First-principles data

compound & method & remark & E$_{m}$ of the substitutional Ir–Ru vacancy pair along [1$\bar{2}$10] [eV] & E$_{m}$ of the substitutional Ir–Ru vacancy pair along [10$\bar{1}$$\bar{2}$] [eV] \\
\hline
Ir diffusion along the (10-11)[1-210] symmetric tilt grain boundary in hcp Ru & RPBE & the same calculation in r2SCAN missed its lab check & 1.79 & 2.49 \\